crystal & case & functional & remark & zinc-67 quadrupolar coupling C_Q [MHz] \\
\hline
InGaZnO$_{4}$ with an amorphous structure & Zn atom (bonded to 5 O at 1.96 to 2.31 Å), quenched, defect-free, sample ID 1 & HSE06 on r2SCAN geometries & such values missed their lab check; a learned potential made the glass & -23.5 \\